First-principles data

Ca3NTe [R-3m], substitutional Br on the Te site, 1 in every 7 substituted / r2SCAN / ΔE_sub 1.20 eV
Zr3Co2Ga4 [P-6], substitutional Mn on the Co site (next to 3 Ga and 6 Zr), 1 in every 6 substituted / LDA (remark: doubtful: it includes the strain energy of another functional's geometry) / ΔE_sub 0.79 eV
PbB2Se4 [I422], substitutional Bi on the Se site, 1 in every 16 substituted / HSE06 (remark: doubtful: it includes the strain energy of another functional's geometry) / ΔE_sub 2.70 eV
ordered Ga1.5Al1.5N2P [P-4m2], substitutional Ge on the P site, 1 in every 8 substituted / PBEsol / ΔE_sub 1.33 eV